{"compound": "TaV3Pd4", "space_group": "I4mm", "method": "RPA@PBEsol", "remark": "doubtful: it includes the strain energy of another functional's geometry", "ΔH_mix relative to TaPd (P4/nmm) and VPd (P4/nmm) [meV atom⁻¹]": 0.836}